First-principles data

- RP-phase Ca₄Ti₃O₁₀, P21/c film, (001) orientation, biaxial strain of 0%, a ≤ b along the ideal Ruddlesden-Popper axes: PBEsol on r²SCAN+rVV10 geometries (remark: this method missed its lab check; the Ruddlesden-Popper cell can't hold tilts that may lower it) optical relative permittivity parallel to a 5.72, ε_∞ (E ∥ b) 5.72, optical dielectric constant along the c axis 5.51
- gas-phase dissociation SeMe(OtBu)⁺ → SeMe⁺ + OtBu: ωB97M-V//ωB97X-D3(BJ) (remark: not checked against measurements) ΔE of dissociation at 0 K 3.41 eV
- polar orthorhombic (Pca21) ZrO2, (101) film at +1% biaxial strain, uniform polarization reversal through the tetragonal structure: DFT-LDA (remark: the same calculation in r2SCAN+rVV10 missed its lab check; real films switch at far lower fields) intrinsic E_c from the steepest slope of the path (forward) 10.2 MV/cm, E_c (intrinsic, max. path slope, backward) 10.2 MV/cm
- *CH₃CHCH₂ → *CH₃CHCH + *H on Mo₅Si₃(110) (Si-terminated): RPBE//rev-vdW-DF2 (remark: not checked against measurements) surface reaction energy ΔE, each adsorbate in its own cell 0.30 eV
- bare cubic TaN(100), distorted, reaction H2 → H* + H* (dissociative adsorption), 1.54 nm² cell: r²SCAN+rVV10 (remark: not checked against measurements; its electronic state is in doubt; other bonds change too; the ideal slab's distortion is peculiar to this cell) pre-reaction adsorption energy, negative when bound -0.20 eV, ΔE_rxn from the separated reactants to the product -1.17 eV
- 4H-silicon carbide, Nb on the Si site (Nb_Si), 4H polytype, charge -1, spin 1, on the quasi-cubic site of Si, about C3v symmetry, nucleus: C with 3 Si at 1.83 to 1.84 Å and 1 Nb at 2.08 Å, 2.08 Å from the atom with the most spin, mean of 3 alike: r²SCAN on HSE06 geometries spin density integrated over the atom's Voronoi cell 0.054 electrons
- hexagonal niobium nitride (space group P-6m2), Ge diffusion via vacancies, replacing nitrogen, with a nitrogen-site vacancy as its partner: RPBE on r²SCAN geometries (remark: the same calculation in r2SCAN missed its lab check; a structure wasn't relaxed in its final electronic state) extrinsic diffusion activation energy (fixed vacancy concentration) 3.17 eV
- Si(100)-(2×1) surface with one NH₂ and one H per dimer (all NH₂ on the same side of the dimer row), etch step (*Si)2(*SiH)Si(NH2) + HF(g) + H2O(g) → (*Si)(*SiH)SiF(NH2) + *SiH + H2O(g) (HF breaking the Si-Si back bond, with H2O as the proton's relay), in-plane cell area of 1.18 nm²: transition-state theory on HSE06-D3(BJ)//r²SCAN+rVV10 with a ωB97M-V cluster correction (remark: r2SCAN+rVV10 missed its lab check on barriers) log10 of the forward rate constant (s⁻¹) at 25 °C, starting from the adsorbed reactant -23.9, log10 of the forward rate constant (s⁻¹) at 250 °C, starting from the adsorbed reactant -8.1, log10 of the forward rate constant (s⁻¹) at 600 °C, starting from the adsorbed reactant 0.4
- zircon-type hafnium silicate, F on the O site paired with a missing Hf atom (F_O–v_Hf), charge 0, spin 1/2, about C1 symmetry, nucleus: Hf with 8 O at 2.11 to 2.27 Å, 4.17 Å from the atom with the most spin: PBEsol on HSE06 geometries (remark: this charge is never the stable one; the isotropic part lacks core polarization) A_iso(¹⁷⁷Hf) -1.50 MHz, axial part (A∥ − A_iso)/2 of the ¹⁷⁷Hf hyperfine tensor 0.18 MHz
- otherwise clean Si0.75Ge0.25(001)-2×1, loss peak (mostly the Si-H stretch of SiH bonded to three Si) in the infrared difference spectrum (after less before, reacting groups only, field normal to the surface, 20 cm-1 line width) of the step Cl* + H* → HCl(g) (at the two atoms of one dimer (Si-Cl and Si-H)), simulation cell of 2.4 nm²: r²SCAN+rVV10 (remark: the product may have lower forms) harmonic frequency 2174 cm^-1
- adsorbed CH₃O on Me-amd-precovered (2.5 nm⁻²) Rh(111), 1.57 nm² cell, Me-amd: N,N'-dimethylacetamidinate: rev-vdW-DF2 (remark: this method missed its lab check on clean surfaces) E_f [CH₄(g)/H₂O(g)/H₂(g) reference] 0.93 eV
- *N(CH₃)₃ → *CH₃N(CH₂)CH₃ + *H on Ni₂Al₃(10-11) (Al-terminated): RPBE//rev-vdW-DF2 (remark: not checked against measurements) surface reaction energy ΔE, each adsorbate in its own cell -0.49 eV
- (100)-oriented Si₀.₅Ge₀.₅ with a 2×1 surface whose dimer atoms each carry one H, etch step (*Ge)(*Si)(*SiH)GeF + HF(g) + H2O(g) → (*Si)(*SiH)GeF2 + *GeH + H2O(g) (HF breaking the Ge-Ge back bond, with H2O as the proton's relay), Ge site, starting neighbours F 1.77 Å, Si 2.40 Å, Si 2.47 Å, Ge 2.44 Å, the 2.44 Å bond breaks, 1.22 nm² surface cell: r²SCAN+rVV10 (remark: one random arrangement of the alloy) vibrational zero-point correction to ΔE‡ with respect to the pre-reaction adsorption complex -0.13 eV, ZPE(TS) − ZPE(separated reactants) 0.04 eV, ZPVE correction to ΔE_coads of the two molecules in the pre-reaction state 0.17 eV, ΔE_ZPE (separated reactants → separated products) 0.00 eV
- aniline adsorbed on α-cristobalite SiO2(101) with 4.9 OCH3 per nm², coverage 0.61 per nm², reacted: split into C7H9N (with CH3 from the surface, unbound) and H (on O), 1 N-H bond opened: RPBE-D3//r²SCAN+rVV10 (remark: not checked against measurements; other products may be lower) ΔE_ads, reactive, from the gas phase (exothermic < 0) -1.00 eV
- reaction Ni(CH2CHCH2)2* → Ni(CH2CHCH2)* + CH2CHCH2* on Ni-terminated δ-Ni2Si(100) (axes b < a < c) precovered with 2.9 N(CH3)2 per nm², A = 1.05 nm²: harmonic transition-state theory on rev-vdW-DF2 (remark: this method missed its lab check on clean surfaces' barriers; the layer rearranges into a higher form than its reference, and a lower one may exist; an adsorbed state may be short-lived; DFT didn't follow the whole path; may be too fast, as any rise to the separated fragments isn't counted) log10 of the forward rate constant in s⁻¹ at 200 °C 9.5, log10 of the forward rate constant in s⁻¹ at 300 °C 10.1, log10 of the forward rate constant in s⁻¹ at 400 °C 10.5
- monoclinic hafnia, C on the O site paired with Si on the Hf site (C_O–Si_Hf), O site, CN = 4 (Hf), d_avg = 2.20 Å, M = 0 μB (q = 0), 1 μB (q = -1): HSE06 hybrid DFT (remark: it has rearranged away from the named sites; one charge is never the lowest (negative U)) mass-weighted displacement ΔQ between charge states 0 and -1 4.48 amu^½ Å, max. atomic displacement, 0/-1 0.68 Å
- hydroxylated α-Al₂O₃(0001) with 15.3 bridging OH per nm², reaction O-H* + O-Ta(NMe2)4* → (O)2Ta(NMe2)3* + HNMe2 (later ligand exchange; following O-H* + Ta(NMe2)5 → O-Ta(NMe2)4* + HNMe2; the grafted Ta is bonded to one O of the surface), simulation cell of area 1.37 nm²: r²SCAN+rVV10 (remark: charges from the smooth valence density) QTAIM charge on the reacting Ta atom at the transition state 2.68 e, QTAIM charge on the reacting N atom at the transition state -1.24 e
- deposition of Mo(s) from MoBr₄(g) and 3/2 H₂(g), releasing 1/2 Br₂(g) and 3 HBr(g): CCSD(T) with measured sublimation enthalpies change in enthalpy on reaction, ΔH, at 298 K 0.40 eV
- BCl₃ adsorbate on a (111) diamond face whose top carbon atoms each carry one hydrogen atom, molecular adsorbate, areal density 1.14 nm⁻²: r²SCAN+rVV10 shortest nonbonded Cl···H distance between adsorbate Cl and surface H 3.01 Å, largest-magnitude change in B-Cl bond length on adsorption (signed) 0.001 Å
- ZnO (space group P63mc), wurtzite structure, under a constant hydrostatic pressure of 8 GPa, in tension along [0001], other stresses relaxed, stress and strain counted from the hydrostatic state: r2SCAN meta-GGA enthalpy per atom at 1% tensile strain relative to zero strain 0.5 meV per atom, enthalpy per atom at 2.5% tensile strain relative to zero strain 3.0 meV per atom, enthalpy per atom at 5% tensile strain relative to zero strain 12.7 meV per atom, enthalpy per atom at 7.5% tensile strain relative to zero strain 30.1 meV per atom, enthalpy per atom at 10% tensile strain relative to zero strain 55.8 meV per atom, enthalpy per atom at 12.5% tensile strain relative to zero strain 90.3 meV per atom
- amorphous In-Zn oxide (In:Zn = 1:2), Zn atom (with a share of the trapped electrons; neighbours O at 1.98, 2.02 and 2.06 Å; nearest metal In at 2.71 Å; 1.79 Å from the defect) at an O vacancy with one H 3.9 Å away (charge -1; as H on metal; the missing O was bonded to 1 In and 3 Zn; the metals nearest to the vacant site are In at 1.7 Å, Zn at 1.8 Å, In at 2.4 Å, In at 2.5 Å and Zn at 3.2 Å): LAK on r²SCAN geometries (remark: such values missed their lab check; a learned potential made the glass; it may ionize in a larger cell; metals trap two of the electrons, and in HSE06 such forms are almost never as stable as charge +1; includes a lasting rearrangement of the glass) QCC C_Q for Zn-67 -13.3 MHz, quadrupole asymmetry parameter η 0.58
- wurtzite gallium nitride, Fe on the Ga site paired with Sc on the Ga site (Fe_Ga–Sc_Ga), charge +1, spin 2, about C1 symmetry, nucleus: Sc with 4 N at 2.04 to 2.13 Å, part of the defect, 3.2 Å from the atom with the most spin: HSE06 hybrid DFT spin density integrated over the atom's Voronoi cell 0.002 electrons, s-orbital spin population in the atom's PAW sphere 0.001 electrons, site-projected net spin of p character (PAW sphere) -0.001 electrons, atomic d spin population ρ_d (PAW sphere) 0.001 electrons
- reaction Pt(acac)2(g) + 23 H2O2(g) → Pt(s) + 10 CO2(g) + 30 H2O(g), acac: acetylacetonate: ωB97M(2) with measured sublimation enthalpies (remark: the same calculation in ωB97M-V missed its lab check) change in enthalpy on reaction, ΔH, at 298 K -77.28 eV
- N on Si's site near the interface of pseudomorphic Si0.75Ge0.25 on Si(001), 7.9 Å from interface 1 on the Si₀.₇₅Ge₀.₂₅ side: HISS (remark: one site in one model; shallow levels aren't counted) equilibrium charge state with E_F = E_VBM of Si₀.₇₅Ge₀.₂₅ 1 e, favored charge state under n-type-limit conditions, E_F = E_C of Si₀.₇₅Ge₀.₂₅ -1 e